DFT results

Sb substituting for Cu at the Σ9 (221)[1-10] symmetric tilt grain boundary in fcc Cu (uniaxial tensile strain along the GB normal at 0 K with fixed transverse dimensions, one antimony atom per 0.39 nm² of GB, bicrystal of 80 sites, 5.1 Å wide at its narrowest, 12 Å between GBs) was studied in GGA-PBEsol (remark: not checked against measurements), where its ideal tensile strength change Δσ_max/σ_max(clean GB) equals -11.7 %.